Calculated properties

Calculations on B₂C₂HfSr(11-20) (P-3m1, no. 164) (d_slab = 4.4 Å) with DFT-PBEsol yield a density of states within about 0.2 eV of the Fermi level of 0.489 states/eV per atom.

Calculations on LaHfRh2 (P4/mmm) with DFT-HSE06 yield a density of states within about 0.2 eV of the Fermi level of 0.716 states/eV per atom and a mean Fermi velocity of 3.915 10⁵ m/s.

Calculations on ordered Pb<sub>3</sub>SnTe<sub>0.5</sub>S<sub>1.5</sub>Se<sub>2</sub> (Cm, monoclinic) with DFT-r2SCAN yield a mean distance from S to its 6 nearest neighbours of 3.017 Å and a mean distance from Te to its 6 nearest neighbours of 3.173 Å.

Calculations on CaHfN2 (R-3m) with DFT-HSE06 yield a computed band gap of 1.48 eV.

Calculations on a neutral vacant indium site (VIn) (next to 3 Ag, 12 Cu and 1 In) in AgCu<sub>8</sub>In<sub>3</sub> (Cm, monoclinic) (36-atom supercell) with MS0 yield a density of states within about 0.4 eV of the Fermi level of 0.355 states/eV per atom.

Calculations on a neutral vacant rhodium site (VRh) in Zr<sub>5</sub>Rh<sub>2</sub>Pt (Fmmm, orthorhombic) (32-atom supercell, referenced to the pure elements) with DFT-HSE06 (remark: doubtful: it includes the strain energy of another functional's geometry) yield a formation energy of 2.41 eV.

Calculations on a (11-20) slab of Sc<sub>2</sub>CuGa<sub>3</sub> (P3m1, trigonal) (6.3 Å slab) with DFT-PBEsol yield a work function of 4.21 eV.

With DFT-PBEsol, we obtain for a (10-10) slab of Mg<sub>2</sub>Rh (P-62m, hexagonal) (19.4 Å slab) a density of states within about 0.2 eV of the Fermi level of 0.359 states/eV per atom.

With SCAN, we obtain for a tellurium atom occupying a sulfur lattice site (TeS) in Ag<sub>2</sub>HgSiS<sub>2</sub>Se<sub>2</sub> (Fmm2, orthorhombic) (1 out of 8) (remark: doubtful: it includes the strain energy of another functional's geometry) a substitution energy of 0.69 eV.

With DFT-PBEsol, we obtain for a neutral Fe vacancy in FeRh2Al3 (P4/mmm) (24-atom cell) a density of states within about 0.4 eV of the Fermi level of 0.423 states/eV per atom.

With optB86b-vdW, we obtain for a thin (110)-oriented layer of TiRu<sub>2</sub>Ge (approx. thickness 8 Å, Pb instead of the outermost Ge) a work function of 4.26 eV.

With rev-vdW-DF2, we obtain for MoSTe (Imm2, orthorhombic) a volume of 22.2 Å³/atom.

With Stillinger-Weber (force field), we obtain for ordered Cd<sub>0.2</sub>Hg<sub>0.4</sub>Zn<sub>0.4</sub>Se (Imm2, orthorhombic) a bulk modulus of 57 GPa.

Calculations on a silver atom occupying a titanium lattice site (AgTi) in ordered Hf<sub>0.6</sub>Ti<sub>0.4</sub>C (C2/m, monoclinic) (1 out of 6) with DFT-r2SCAN yield a lattice constant a of 5.596 Å, a lattice constant b of 16.02 Å, a lattice constant c of 3.213 Å, a mean distance from the doped site to its 6 nearest neighbours of 2.400 Å and a change in volume per atom of 1.512 %.

Calculations on a (010) slab of Ni<sub>3</sub>Te<sub>2</sub>Se<sub>4</sub> (C2/m, monoclinic) (5.5 Å slab) with DFT-r2SCAN yield a density of states within about 0.2 eV of the Fermi level of 0.605 states/eV per atom.

Calculations on a (10-10) slab of CoPtCu<sub>4</sub> (P-3m1, trigonal) (9.0 Å slab) with DFT-r2SCAN yield a work function of 4.74 eV.

With DFT-PBEsol, we obtain for a germanium atom occupying an arsenic lattice site (GeAs) in Pd<sub>4</sub>Cu<sub>3</sub>As (I4/mmm, tetragonal) (1 out of 4) a density of states within about 0.4 eV of the Fermi level of 0.401 states/eV per atom.

Calculations on ordered Zr<sub>0.5</sub>Ti<sub>0.5</sub>O<sub>2</sub> (C2/m, monoclinic) with DFT-PBEsol yield a formation energy of -3.30 eV/atom. Experiment gives ZrTiO4 (Pbcn) a formation enthalpy of -2024.1 kJ/mol (298 K).

Calculations on AlBN<sub>2</sub> (P3m1, trigonal) with DFT-PBEsol yield a mean electronic relative permittivity of 4.936, a long-wavelength refractive index (mean over directions) of 2.222 and a birefringence (extraordinary less ordinary index) of 0.003.

With r2SCAN+SOC, we obtain for a (010) slab of ordered GaP<sub>0.2</sub>As<sub>0.6</sub>Sb<sub>0.2</sub> (Cm, monoclinic) (8.1 Å slab) (remark: doubtful: it includes the strain energy of another functional's geometry) a surface energy of 0.66 J/m2.

With optPBE-vdW, we obtain for the (100) surface of SrNi5P2 (Immm) (9.1 Å film) a computed band gap of 0.00 eV.

With DFT (LDA), we obtain for a lead atom occupying a scandium lattice site (PbSc) in scandium trifluoride (Pm-3m, cubic) (1 out of 8) a net spin moment of the cell of 0.926 μB and a largest spin moment on one atom of 0.613 μB.

Calculations on a (100) slab of VW<sub>3</sub>N<sub>4</sub> (Imm2, orthorhombic) (5.7 Å slab) with DFT-PBEsol yield a surface energy of 2.46 J/m2.

Calculations on a silicon atom occupying a sulfur lattice site (SiS) in 2H-tantalum(IV) sulfide (1 out of 16) with rVV10 yield a lattice constant a of 3.355 Å, a lattice constant c of 11.80 Å, a mean distance from the doped site to its 3 nearest neighbours of 2.708 Å and a change in volume per atom of -3.215 %.